Calculated properties

Crystal & System & Method & Remark & Energy of the final state with respect to the neutral passivated site alone and a free H$_{2}$S molecule [eV] \\
\hline
near-interface Si dangling bond with three O back-bonds at SiO$_{2}$/Si-strained Si$_{0.75}$Ge$_{0.25}$(001) & 3.6 Å into the amorphous SiO2 from interface 2, total charge 0, reaction: Si-H + H2S → Si-SH + H2 & r²SCAN+rVV10 & one path at one site in one model; the products have a lower arrangement; not checked against measurements & -0.50 \\